DFT results

r2SCAN+rVV10 predicts that a neutral Pb vacancy in RbPb2BiSe4 (R-3m) has a vacancy-induced change in total magnetic moment of 0.00 Bohr magnetons.